{"formula": "amorphous InGaZnO₄ with a low mass density of 4.75 g cm⁻³", "case": "O atom (bonded to 1 In and 2 Zn; 4.00 Å from the defect) at an O vacancy holding two H (charge +2; as one H on metal and a hydroxyl; the missing O was bonded to 2 In, 1 Ga and 1 Zn; nearest metals Ga at 1.9 Å, In at 2.2 Å, In at 2.6 Å, Zn at 2.6 Å and Zn at 3.5 Å)", "xc": "LAK on r2SCAN geometries", "remark": "such values missed their lab check; a learned potential made the glass", "quadrupole coupling C_Q of ¹⁷O [MHz]": 4.54}